Crystal  Symmetry  Case  Theory  Remark  Result
Ca4GeS5  I4, #79  -  r²SCANh  -  calculated band gap 3.03 eV
CaLa4N4  I4/m, #87  (001) surface plane, 7.9-Å-thick slab  GGA-PBEsol  -  work function φ 2.25 eV
Ge2HfNi3  P63/mmc, #194  (10-10) surface plane, 10.5-Å-thick slab  GAM  -  work function φ 4.49 eV
Ga3Pt4SiSr2  C222, #21  Zn-on-Ga substitution (4-fold site), 1 out of 9  r²SCAN  -  unit-cell parameter c 9.917 Å; ⟨d⟩ from the doped site to its 4 NNs 2.521 Å; change in average atomic volume -0.081 %
Ag2BGaO4  I-4, #82  Zn-on-Ga substitution, 1 out of 5  LDA  -  total spin moment per cell 0.988 μB; max. atomic spin moment ms 0.065 μB
PtInF6  P-1  neutral Li interstitial, 32-atom cell, from the pure elements  GGA-PBEsol  -  E_f -3.27 eV
scandium(II) oxide  R-3m, #166  (11-20) surface plane, 6.6-Å-thick slab  WC  doubtful: it includes the strain energy of another functional's geometry  E_surf 1.22 J m⁻²
AsIrZr  P-6m2, #187  (11-20) surface plane, 6.5-Å-thick slab  GGA-PBEsol  -  work function φ 4.12 eV